First-principles data

* orthorhombic barium orthogermanate (Fddd): AM05 theoretical bandgap energy 3.57 eV